Simulation summary

According to r2SCAN meta-GGA, La3Pd7Ga4 (C2/m) has a mean Bader charge (La) of 1.55 e, a mean Bader charge (Pd) of -0.74 e and a mean Bader charge (Ga) of 0.13 e.
At the r2SCAN+U+rVV10 level, Fr2MnCl4 (I4/mmm) shows a mean Bader basin volume (Fr) of 41.9 Å³, a mean Bader basin volume (Mn) of 11.4 Å³ and a mean Bader basin volume (Cl) of 31.4 Å³.